Computed values

Task: estimate the GAM result for an ultrathin sheet of In8S2SeTe5 (remark: doubtful: it includes the strain energy of another functional's geometry).
Answer: mixing enthalpy ΔH_mix with respect to In4Se3S and In4Te3S in the same 2D structure -0.836 meV/atom